[GGA-PBEsol] wurtzite magnesium selenide, +3.6% biaxial strain in the (11-20) plane, other dimensions held: energy relative to the unstrained structure = 20.64 meV per atom, average in-plane normal stress (+ tensile, − compressive) = 3.341 GPa
[PET-OMat-S (machine-learned potential)] ScCo2Sn in Fm-3m, +1.5% biaxial strain in the (001) plane: energy relative to the unstrained structure = 4.828 meV per atom, average in-plane normal stress (+ tensile, − compressive) = 3.379 GPa
[Stillinger-Weber (force field)] Cd3ZnS3Te in Pm, -0.5% biaxial strain in the (010) plane: energy relative to the unstrained structure = 0.493 meV per atom, average in-plane normal stress (+ tensile, − compressive) = -0.620 GPa
[r²SCAN] Mg2AgGaSe4 in I-42m, +1.12% shear strain between [100] and [001]: energy relative to the unstrained structure = 0.249 meV per atom, shear stress τ = 0.277 GPa
[SevenNet-l3i5 (machine-learned potential)] SrBi2S6 in #162, +2% uniaxial strain along [1-100], other dimensions held: energy relative to the unstrained structure = 1.840 meV per atom, longitudinal stress in uniaxial tension (+) or compression (−) = 1.035 GPa
[SCAN] wurtzite CdTe in P63mc, +1% uniaxial strain along [0001]: energy relative to the unstrained structure = 0.630 meV per atom, longitudinal stress in uniaxial tension (+) or compression (−) = 0.617 GPa
[r2SCAN+D3(BJ)] Ti3Si4C7 in #160, -2% biaxial strain in the (10-10) plane: energy relative to the unstrained structure = 12.98 meV per atom, average in-plane normal stress (+ tensile, − compressive) = -9.353 GPa
[r²SCAN] SrCdBiF in P4/nmm, +2% uniaxial strain along [110], other dimensions held: energy relative to the unstrained structure = 2.017 meV per atom, longitudinal stress in uniaxial tension (+) or compression (−) = 1.284 GPa
[GGA-PBEsol] IrPdO4 in #65, +2.25% biaxial strain in the (001) plane, other dimensions held (remark: doubtful): energy relative to the unstrained structure = 14.58 meV per atom, average in-plane normal stress (+ tensile, − compressive) = 9.093 GPa
[PET-OMAD-S (machine-learned potential)] HfV3P2 in #107, -0.75% biaxial strain in the (110) plane: energy relative to the unstrained structure = 2.148 meV per atom, average in-plane normal stress (+ tensile, − compressive) = -3.389 GPa
[PET-OMAD-S (machine-learned potential)] ordered AlP0.5Sb0.5 in #156, +1% biaxial strain in the (0001) plane: energy relative to the unstrained structure = 1.880 meV per atom, average in-plane normal stress (+ tensile, − compressive) = 1.224 GPa
[vdW-DF3-opt2] CuInSSe in #24, -2.25% uniaxial strain along [001]: energy relative to the unstrained structure = 1.513 meV per atom, longitudinal stress in uniaxial tension (+) or compression (−) = -0.828 GPa
[r2SCAN+D4] AgSeO3 in #11, +4.5% biaxial strain in the (001) plane: energy relative to the unstrained structure = 19.74 meV per atom, average in-plane normal stress (+ tensile, − compressive) = 5.253 GPa
[PET-MAD-S 1.6 (machine-learned potential)] InTaO4 (indium orthotantalate) in #12, +0.75% uniaxial strain along [010]: energy relative to the unstrained structure = 0.556 meV per atom, longitudinal stress in uniaxial tension (+) or compression (−) = 1.700 GPa
[WC] fcc gold, +3% uniaxial strain along [001] (remark: doubtful: the k-mesh, or the interpolation on it, may be too coarse): energy relative to the unstrained structure = 1.378 meV per atom
[EAM (force field)] Pt2AgAu5 in #139, -3% uniaxial strain along [110], other dimensions held: energy relative to the unstrained structure = 10.10 meV per atom, longitudinal stress in uniaxial tension (+) or compression (−) = -6.982 GPa
[GGA-PBEsol] GaAl2N3 in P63mc, -1% biaxial strain in the (0001) plane: energy relative to the unstrained structure = 3.181 meV per atom, average in-plane normal stress (+ tensile, − compressive) = -4.664 GPa
[GGA-PBEsol] Zn4SSeTe2 in #8, -1.5% uniaxial strain along [010]: energy relative to the unstrained structure = 1.280 meV per atom, longitudinal stress in uniaxial tension (+) or compression (−) = -1.135 GPa
[PET-MAD-S 1.6 (machine-learned potential)] Rh2Cu3 in #166, +1% biaxial strain in the (0001) plane: energy relative to the unstrained structure = 2.379 meV per atom, average in-plane normal stress (+ tensile, − compressive) = 2.966 GPa
[GFN1-xTB (tight binding)] fcc palladium, -1.5% biaxial strain in the (111) plane: energy relative to the unstrained structure = 1.529 meV per atom, average in-plane normal stress (+ tensile, − compressive) = -1.763 GPa
[PET-MAD-S 1.6 (machine-learned potential)] ordered Mg0.5Zn0.5O in #65, +0.5% biaxial strain in the (001) plane: energy relative to the unstrained structure = 0.268 meV per atom, average in-plane normal stress (+ tensile, − compressive) = 0.688 GPa
[LDA] Cd2Si2PSbAs2 in C2, +2% uniaxial strain along [010]: energy relative to the unstrained structure = 1.920 meV per atom, longitudinal stress in uniaxial tension (+) or compression (−) = 1.335 GPa
[r2SCAN+D3(BJ)] AgZnPO4 (silver zinc phosphate) in #82, -0.8% biaxial strain in the (001) plane: energy relative to the unstrained structure = 0.272 meV per atom, average in-plane normal stress (+ tensile, − compressive) = -0.380 GPa
[r2SCAN+D3(BJ)] ordered GaTe0.125Se0.875 in #156, -0.75% uniaxial strain along [11-20]: energy relative to the unstrained structure = 0.416 meV per atom, longitudinal stress in uniaxial tension (+) or compression (−) = -0.709 GPa
[r²SCAN] ZnGa2SiAs4 in #121, -2% biaxial strain in the (100) plane: energy relative to the unstrained structure = 7.326 meV per atom, average in-plane normal stress (+ tensile, − compressive) = -2.723 GPa
[PET-OMat-S+D3(BJ) (machine-learned potential)] 2H-tungsten disulphide, +2.25% uniaxial strain along [11-20]: energy relative to the unstrained structure = 5.837 meV per atom, longitudinal stress in uniaxial tension (+) or compression (−) = 4.601 GPa
[SCAN] Sc2AlN3 in #164, -0.5% biaxial strain in the (0001) plane: energy relative to the unstrained structure = 1.034 meV per atom, average in-plane normal stress (+ tensile, − compressive) = -2.902 GPa
[r²SCAN] BeCdSe2 in Cm, -2.25% biaxial strain in the (010) plane, other dimensions held (remark: doubtful: two programs disagree under PBEsol): energy relative to the unstrained structure = 11.57 meV per atom
[MACE-MPA-0 (machine-learned potential)] C54 titanium disilicide in #70, -1.2% biaxial strain in the (001) plane: energy relative to the unstrained structure = 3.462 meV per atom, average in-plane normal stress (+ tensile, − compressive) = -3.398 GPa
[r2SCAN+D3(BJ)-ATM] TeSeO6 in #148, +2.4% uniaxial strain along [0001]: energy relative to the unstrained structure = 4.933 meV per atom, longitudinal stress in uniaxial tension (+) or compression (−) = 6.464 GPa
[r²SCAN] AgAlSe2 (silver aluminum diselenide) in #156, +1.5% uniaxial strain along [1-100]: energy relative to the unstrained structure = 1.143 meV per atom, longitudinal stress in uniaxial tension (+) or compression (−) = 1.123 GPa
[GFN1-xTB (tight binding)] Ga2AlBP4 in Amm2, -1.5% uniaxial strain along [010]: energy relative to the unstrained structure = 1.696 meV per atom, longitudinal stress in uniaxial tension (+) or compression (−) = -1.847 GPa